DFT results

According to DD-PBE0, H interstitial defect in a low-density amorphous InGaZnO₄ network (5.53 g cm⁻³) (168-atom model no. 6, E_F = E_CBM, chemical potential from ½H₂) (remark: a learned potential made the glass; the activation energy is too high, to judge by measurements) has a formation plus migration energy for long-range diffusion, from the lowest-energy site, charge state +1 of 0.97 eV.